Calculations on rhombohedral bismuth sodium titanate (NaBiTi2O6) [#146] (+1.6% uniaxial strain parallel to [0001]) with r²SCAN yield a mean transverse normal strain of -0.219 %.